{"compound": "SnHfO₄", "space_group": "Cmmm, orthorhombic", "system": "biaxial ε_∥ = -4.5%, (001) plane", "method": "PBEsol", "lowest optical phonon at the zone centre (negative if imaginary) [cm⁻¹]": -45.73}
{"compound": "VIrRh", "space_group": "P63/mmc", "method": "SevenNet-0 (machine-learned potential)", "lowest optical phonon at the zone centre (negative if imaginary) [cm⁻¹]": -27.12}
{"compound": "Bi₂Sc₄AsTe", "space_group": "Cmmm, orthorhombic", "method": "HISS", "lowest optical phonon at the zone centre (negative if imaginary) [cm⁻¹]": 65.65}
{"compound": "Sn₂HfO₆", "space_group": "P-31m, trigonal", "system": "-1.2% strain applied along the [0001] axis", "method": "PBEsol", "lowest optical phonon at the zone centre (negative if imaginary) [cm⁻¹]": 96.81, "mean electronic relative permittivity": 4.681, "long-wavelength refractive index (mean over directions)": 2.164, "birefringence (extraordinary less ordinary index)": -0.081}
{"compound": "CSi₃", "space_group": "Cmcm, orthorhombic", "method": "PBEsol", "lowest optical phonon at the zone centre (negative if imaginary) [cm⁻¹]": 132.4}
{"compound": "Ta₄C₂PS", "space_group": "P-6m2, hexagonal", "method": "PBEsol", "lowest optical phonon at the zone centre (negative if imaginary) [cm⁻¹]": 76.34, "resistivity from phonons at 300 K (in the basal plane) [μΩ cm]": 27.99, "resistivity from phonons at 300 K (along c) [μΩ cm]": 55.03, "electron-phonon coupling constant λ": 0.829, "electrons' mean free path at 300 K [nm]": 4.209}
{"compound": "PtRu₄Ti", "space_group": "F-43m, cubic", "method": "SevenNet-l3i5 (machine-learned potential)", "lowest optical phonon at the zone centre (negative if imaginary) [cm⁻¹]": -59.06}
{"compound": "TaTi₅", "space_group": "P-62m, hexagonal", "method": "HISS", "lowest optical phonon at the zone centre (negative if imaginary) [cm⁻¹]": 67.85}
{"compound": "NbZr2C", "space_group": "Cmcm", "method": "PBEsol", "lowest optical phonon at the zone centre (negative if imaginary) [cm⁻¹]": 52.62}
{"compound": "CaMg2Hg2", "space_group": "I4/mmm", "system": "on the lattice of CaMg2Au2", "method": "PBEsol", "lowest optical phonon at the zone centre (negative if imaginary) [cm⁻¹]": 58.96}
{"compound": "KLiCu2Br4", "space_group": "I222", "method": "PET-OMat-S (machine-learned potential)", "lowest optical phonon at the zone centre (negative if imaginary) [cm⁻¹]": 35.13}
{"compound": "LiCd2GaS4", "space_group": "I-42m", "method": "PBEsol", "lowest optical phonon at the zone centre (negative if imaginary) [cm⁻¹]": 65.54, "mean electronic relative permittivity": 5.566, "long-wavelength refractive index (mean over directions)": 2.359}
{"compound": "Cd4ZnTe5", "space_group": "R3m", "method": "PET-MAD-S 1.6+D3(BJ) (machine-learned potential)", "lowest optical phonon at the zone centre (negative if imaginary) [cm⁻¹]": 19.51, "mean lattice thermal conductivity at 300 K [W/(m K)]": 3.511, "lattice thermal conductivity across the c axis at 300 K [W/(m K)]": 3.685, "mean lattice thermal conductivity at 300 K with a single isotope of each element [W/(m K)]": 3.560}
{"compound": "TaCa₃O₄", "space_group": "P2/c, monoclinic", "method": "r2SCAN", "lowest optical phonon at the zone centre (negative if imaginary) [cm⁻¹]": -94.39}
{"compound": "FeSr₂O₂F₂", "space_group": "I4/mmm, tetragonal", "system": "-3.6% [110] uniaxial strain, lateral dimensions fixed", "method": "PBEsol", "remark": "doubtful", "lowest optical phonon at the zone centre (negative if imaginary) [cm⁻¹]": 123.9}
{"compound": "ordered HgSi₀.₂₅Ge₀.₇₅", "space_group": "R3m, rhombohedral", "system": "in the unit cell of Sn₄SiGe₃", "method": "PBEsol", "lowest optical phonon at the zone centre (negative if imaginary) [cm⁻¹]": 15.50}